Simulation summary

We ran r2SCAN+rVV10 on polar orthorhombic ZrO<sub>2</sub> (space group 29) with cation-site Eu at 6.25% and compensating O vacancies on 1.56% of the O sublattice (no applied stress, one SQS realization with cell contents Zr<sub>30</sub>Eu<sub>2</sub>O<sub>63</sub>) and found that its average Bader charge of Eu is 2.22 e, its average Bader charge of Zr is 2.69 e and its average Bader charge of O is -1.35 e.

When Ca at the Mg position in ZnMgO<sub>2</sub> (Pmc2<sub>1</sub>) (alloy with ordered site occupancies) is calculated with HSE06, the d<sub>NN</sub>(Ca–O) at q = 0 is 2.17 Å and the magnitude of the Ca displacement from its lattice site for defect charge 0 is 0.04 Å.

When a substitutional Al atom complexed with a substitutional S atom in diamond-cubic Ge (Fd-3m) (total spin moment of 0 μB in the +1 charge state and 1 μB in the 0 charge state) is calculated with HSE06 (remark: depends on the cell's size; such values missed their lab check), the photoluminescence linewidth at 0 K for recombination of a conduction-band electron with the defect in charge state +1 is 0.05 eV and the photoluminescence linewidth at 0 K for recombination of a valence-band hole with the defect in charge state 0 is 0.06 eV.

We ran r2SCAN-D4/SMD//B3LYP-D4 on the aqueous cleavage of the Si-O bond of SiF3-OAl(OH)2(H2O) (a cluster model of a silicate of Al) by HF2⁻ (3 further explicit waters, etchant at 1 mol/L, associative path) (remark: this method missed its lab check; the change with temperature is unreliable; another path, with a much lower barrier, may be taken instead; the metal has fewer neighbors than in many solids, so may react far more easily than its film; the metal may hold too few waters; forms with a further bridge, which can be much lower, were left out) and found that its log10 of the reaction rate per bond in 1/s from the Eyring equation at 80 °C with 1 M etchant is 6.5.

We ran HSE06 on Be on Ga's site next to Mn on Ga's site in wurtzite GaN (P63mc) (charge +1, spin 1, about Cs symmetry, nucleus: Ga with 4 N at 1.92 to 2.04 Å, 3.19 Å from the atom with the most spin, mean of 2 alike) (remark: the isotropic part lacks core polarization) and found that its gallium-69 hyperfine parameter along the principal axis of weakest coupling is 26.4 MHz, its intermediate-magnitude principal value of the ⁶⁹Ga hyperfine tensor is 26.6 MHz and its gallium-69 hyperfine parameter along the principal axis of strongest coupling is 33.4 MHz.

We ran a mean-field microkinetic model on rev-vdW-DF2 (worse than guessing on published processes) on Pt(111) surface under thermal ALD of Pt with Pt(CH<sub>2</sub>CHCH<sub>2</sub>)<sub>2</sub>, O<sub>2</sub> and NH<sub>3</sub> supplied in turn (doses: 10 Pa for 2 s then 100 Pa for 10 s then 100 Pa for 10 s, with 5 s purges) (remark: this model missed its lab check; the precursor already loosens a ligand as it lands; the model has no sink for the precursor's carbon, so any that stays limits growth; the precursor may go on decomposing, so the real window may end far lower; the film may be impure; near this end, growth that counts as self-limited may still rise with the dose) and found that its lowest deposition temperature within the ALD window, scanned from 50 to 400 °C is 275 °C.

When the Li interstitial in C (Fd-3m) (charge-neutral, 1 unpaired spin) is calculated with r2SCAN + T-matrix and Boltzmann transport (remark: this method missed its lab check; leaves out scattering by the defect's spin or reorientation), the κ<sub>ph</sub> (T = 300 K, n<sub>def</sub> = 1 × 10¹⁷ cm⁻³) is 2330 W/(m·K), the lattice thermal conductivity at 300 K for a defect concentration of 1 × 10¹⁸ cm⁻³ is 2270 W/(m·K), the phonon thermal conductivity at 300 K and a defect density of 1 × 10¹⁹ cm⁻³ is 1860 W/(m·K), the lattice thermal conductivity κ<sub>L</sub> (300 K, 1e20 defects/cm³) is 988 W/(m·K) and the phononic thermal conductivity at 300 K with 1 × 10²¹ defects per cubic centimetre is 446 W/(m·K).

We ran LAK on r2SCAN geometries on an In atom (bonded to 5 O at 2.02 to 2.59 Å) in amorphous InGaZnO_x (In/Ga/Zn molar ratio 1/3/2) (quenched structure 6, no defects) (remark: such values missed their lab check, which had only other elements; a learned potential made the glass) and found that its ¹¹⁵In NQCC (C_Q) is -235 MHz.

We ran rev-vdW-DF2 on Ir(cod)Cp adsorbed on Ir(211) precovered with 7.7 CO per nm² (1.82 nm² cell, cod: 1,5-cyclooctadiene) (remark: this method missed its lab check on clean surfaces) and found that its formation energy (against Ir(cod)Cp(g)) is -1.68 eV.

When an O atom (bonded to 1 In, 1 Ga and 1 Zn; 2.90 Å from the defect) at interstitial H (charge +1; as a hydroxyl; nearest metals Zn at 2.3 Å, Zn at 2.4 Å, Zn at 2.5 Å, Ga at 2.6 Å and In at 2.9 Å) in amorphous InGaZnO4 (cooled at 3 K/ps) is calculated with r2SCAN (remark: such values missed their lab check; a learned potential made the glass; includes a lasting rearrangement of the glass), the C_Q(¹⁷O) is 4.90 MHz and the electric field gradient asymmetry parameter is 0.78.

When an O atom (bonded to 3 In; 3.56 Å from the defect) at an O vacancy (charge +2; the missing O was bonded to 1 In, 2 Ga and 1 Zn; nearest metals Zn at 2.4 Å, Ga at 2.5 Å, In at 2.8 Å, Ga at 2.9 Å and Ga at 3.5 Å) in amorphous InGaZnO_x (In/Ga/Zn molar ratio 3/2/1) is calculated with r2SCAN (remark: not checked against measurements; a learned potential made the glass; without the cell's charged background, about 0.2 eV higher per unit of positive charge; with the core hole its sign may differ), the initial-state O 1s binding energy relative to the average for oxygen in the defect-free film is -0.11 eV and the initial-state contribution to the O 1s binding energy shift, referenced to the same atom with no defect present is -0.16 eV.

When a Si atom (bonded to 1 H at 1.48 Å and 3 C at 1.87 to 1.88 Å; bonded to the added H; 0.8 Å into the 4H-SiC from the interface at the Si face (0001) of 4H-SiC) at interstitial H (charge -1; 0.7 Å into the amorphous SiO2 from the interface at the Si face (0001) of 4H-SiC) in a stack of N-incorporated SiO<sub>2</sub> on the polar surfaces of 4H-SiC is calculated with HSE06 ΔSCF (remark: atoms' shifts narrowly missed their lab check; one small model of the interface; the frozen core made Si's shifts 12% too large in test molecules), the Si 2p CLS vs. the mean BE inside defect-free 4H-SiC is -0.61 eV.

When an O atom (bonded to 1 Si at 1.62 Å and 2 Hf at 2.08 to 2.52 Å; 2.8 Å from the defect's centre; 0.2 Å into the monoclinic HfO2 from the interface) at an O vacancy (charge -1; spin moment 1 μB; 0.6 Å into the amorphous SiO2 from the interface) in a stack of monoclinic HfO<sub>2</sub>(001) film on an amorphous SiO<sub>2</sub> substrate is calculated with PBEsol ΔSCF on HSE06 geometries (remark: atoms' shifts narrowly missed their lab check; one small model of the interface), the initial-state term of ΔE<sub>B</sub>(O 1s) relative to the same atom in the defect-free model is -0.36 eV and the final-state term of ΔE<sub>B</sub>(O 1s) relative to the same atom in the defect-free model is -0.07 eV.

We ran rev-vdW-DF2 on the band of the antisymmetric deformation of CH3 bonded to O (2 modes per cell) at the reacting site after the step MeOH → OMe* + H* (MeOH dissociates at a bond to H) on Ru(0001) with 0.25 ML of O in hcp hollows, (2×2) (supercell cross-section 1.0 nm²) (remark: not checked against measurements; the product may have lower forms) and found that its IR intensity per cell from the dynamic dipole normal to the surface is 0.0 km/mol.

We ran r2SCAN on an O atom (bonded to 2 In and 1 Zn; 3.25 Å from the defect) at an O vacancy holding one H (charge +1; as H on metal; the missing O was bonded to 1 In and 2 Zn; nearest metals Zn at 1.9 Å, In at 1.9 Å, Zn at 2.4 Å, In at 3.4 Å and In at 3.5 Å) in amorphous In-Zn-O with In:Zn = 2:1 (remark: such values missed their lab check; a learned potential made the glass) and found that its C_Q(¹⁷O) is 4.40 MHz and its electric field gradient asymmetry parameter is 0.53.

We ran r2SCAN+rVV10 on Y-doped antipolar orthorhombic Pbca ZrO<sub>2</sub> with 12.5% Y on the cation sites and 3.12% charge-compensating O vacancies on the O sites (polar-phase (111) in-plane lattice, ε<sub>∥</sub> = 0%, this phase in its lowest-energy epitaxial orientation, single quasirandom Zr<sub>28</sub>Y<sub>4</sub>O<sub>62</sub> supercell) and found that its cell volume normalised by the number of cation sites is 34.43 Å3 and its mean of the two in-plane normal stresses (positive in tension) is -0.3 GPa.

When the gas-phase silylation Zr(N(CH3)2)4 + SiH4 → Zr(N(CH3)2)3(SiH3) + HN(CH3)2 is calculated with ωB97X-D3(BJ), the entropy of activation at 298 K with respect to the free reactants (singlet channel, 1 bar standard state) is -142.1 J/(mol K) and the ΔE<sub>ZPE</sub> (singlet TS minus separated reactants) is 1.7 kJ/mol.

We ran r2SCAN molecular dynamics on one impact of a neutral 25 eV Ar atom on β-Si3N4(0001) with 6.0 NH2 and 6.0 NH per nm², after 6.0 exchanges per nm² of NH2 for Cl (incident along the normal, on a line that passes 0.08 Å from H 0.7 Å above the top and 0.49 Å from N 0.1 Å below the top, slab at 0 K) (remark: not checked against measurements; one trajectory, not a mean) and found that its number of lost slab bonds between the atoms that remain, after relaxing is 1 and its number of bonds formed anew between the slab's remaining atoms, relaxed structure is 1.

We ran r2SCAN+rVV10 on Ru(EtCp)2 adsorbed on fluorinated monoclinic HfO2(001), with 7.6 bridging F per nm² (coverage 0.95 per nm², intact) (remark: not checked against measurements; one of several forms of this termination; the surface is metastable, as it has a lower form) and found that its adsorption energy (negative if bound) is -1.03 eV.

We ran r2SCAN on hydrogen interstitial (H_i) in a-In-Ga-Sn-O with In:Ga:Sn = 4:1:1 (averaged over O sites with 2 In + 1 Ga neighbours) (remark: a learned potential made the glass; not checked against measurements) and found that its energy offset from the mean O site, q = +1 is -0.19 eV.

When Mg-Zr co-doped wurtzite GaN with 8.33% Mg and 8.33% Zr on the cation sites ((0001) layer, +2% biaxial strain, one quasi-random Ga<sub>40</sub>Mg<sub>4</sub>Zr<sub>4</sub>N<sub>48</sub> structure, lowest polarization-inversion path found with no constraint on the path, 48 formula units) is calculated with r2SCAN (remark: not checked against measurements), the energy barrier to polarisation reversal, ΔE<sub>b</sub> is 89.0 meV per formula unit.

When the O interstitial complexed with a vacancy on the Mo sublattice in Mo<sub>3</sub>Al<sub>8</sub> (C2/m) (vacant Mo 4i position, β = 101°) is calculated with PBEsol + defect scattering theory (remark: not checked against measurements; only the initial slope, as a whole at.% may add far less; may not be converged with the cell's size), the Tr(Δρ<sub>0</sub>)/(3c) (c → 0) is 15300 μΩ cm per at.%.

We ran DD-PBE0 on HSE06 geometries on Be on Si's site next to Ti on Si's site in 4H-SiC (P63mc) (4H polytype, charge 0, spin 1, on the hexagonal site of Si and the quasi-cubic site of Si, about Cs symmetry, nucleus: Ti with 4 C at 1.99 to 2.06 Å, part of the defect, 4.33 Å from the atom with the most spin) (remark: not checked against measurements) and found that its ⁴⁷Ti QCC is 15.0 MHz.

We ran r2SCAN+rVV10 on rescaled r2SCAN geometries on interstitial O in Nb2N (P-31m) (most stable site, O next to 6 Nb and 2 N, O taken from H2O with release of H2) (remark: not checked against measurements) and found that its dissolution energy neglecting zero-point vibrations is -0.36 eV and its impurity solution energy after r2SCAN zero-point correction is -0.58 eV.

We ran PBEsol + Kubo-Greenwood on randomly placed In atoms on Mo sites in Mo (Im-3m) (12.0 per 100 lattice sites, atoms at rest, averaged over directions) and found that its residual resistivity ρ<sub>0</sub> is 88.9 μΩ·cm and its specific residual resistivity of the defects ρ<sub>0</sub>/c is 7.4 μΩ cm per % of sites.

We ran r2SCAN on Si migration by the interstitial mechanism in Nb4N3 (I4/mmm) (remark: not checked against measurements) and found that its migration barrier within the (001) plane is 3.30 eV, its upper bound on the barrier to 3D long-range migration, E<sub>m</sub> is 3.90 eV and its solution energy at the highest saddle point, relative to bulk Si is 6.53 eV.

When interstitial O near the interface of SiO<sub>2</sub> on the polar faces of GaN (0.2 Å into the GaN from interface 1, the Ga face, (0001), of GaN against SiO2, bonded to 2 Ga + 1 N at charge +2, bonded to 3 Ga at charge -2) is calculated with HSE06 (remark: one site in one model; this method missed its lab check), the E(0/-2) − E<sub>V</sub>, with E<sub>V</sub> of amorphous SiO<sub>2</sub> is 3.29 eV and the E<sub>C</sub> − E<sub>t</sub> (0/-2, a-SiO<sub>2</sub>) is 4.19 eV.

We ran r2SCAN ΔSCF on HSE06 geometries on an added Se atom (bonded to 3 Si at 2.41 to 2.50 Å; 3.7 Å into the amorphous Si3N4 from the interface) at an N dangling bond (backed by two Si) with Se in place of the N (charge -2; 3.7 Å into the amorphous Si3N4 from the interface) in a stack of SiO<sub>2</sub>/Si<sub>3</sub>N<sub>4</sub> (remark: atoms' shifts narrowly missed their lab check; one small model of the interface; atoms move off their sites) and found that its ΔE<sub>B</sub>(Se 3d) relative to H<sub>2</sub>Se(g) (solid from E<sub>VBM</sub> of a-Si<sub>3</sub>N<sub>4</sub>, gas from E<sub>vac</sub>) is -11.03 eV.

When the cleavage of Al(CH<sub>3</sub>)Cl<sub>2</sub>* into Al(CH<sub>3</sub>)Cl* and Cl* on the Al/Cu-terminated (101) surface of θ-phase CuAl<sub>2</sub> is calculated with rev-vdW-DF2 (remark: this method puts whole depositions too far uphill), the reaction energy at infinite separation of the adsorbed species is 0.05 eV.

When the reaction TiCl2* → TiCl* + Cl* (further dissociation; following TiCl4 → TiCl3* + Cl* and then TiCl3* → TiCl2* + Cl*; the grafted Ti is bonded to four W of the surface) on clean tungsten (110) surface (periodic surface cell, 1.13 nm²) is calculated with rev-vdW-DF2//r2SCAN+rVV10 (remark: not checked against measurements), the activation energy is 0.69 eV and the reverse activation barrier E<sub>a</sub>(rev) is 0.02 eV.

When Zr at the Ta position in TaSi<sub>2</sub> (P6<sub>2</sub>22) is calculated with r2SCAN, the Bader charge on Zr is 1.32 e, the local magnetic moment on Zr is 0 μ_B, the Ω<sub>rel</sub> is 5.6 Å3, the d<sub>min</sub>(Zr-Si) is 2.64 Å and the d<sub>min</sub>(Zr-Ta) is 3.24 Å.

When an ordered monolayer of the thiol C10H5F17S (R-SH → RS* + H*, R = 1H,1H,2H,2H-perfluorodecyl, H* on a surface anion) on bare tetragonal SrTiO3(001), TiO2-ended (molecular coverage 2.2 nm⁻², 2 per periodic cell) is calculated with rev-vdW-DF2, the number of gauche defects in the chains is 1 per cell, the average number of bonds formed with the substrate is 1.5 per molecule, the average length of the bonds between the molecule's sulfur and surface titanium is 2.34 Å and the bond distance between the adsorbate F and the surface Ti is 2.45 Å.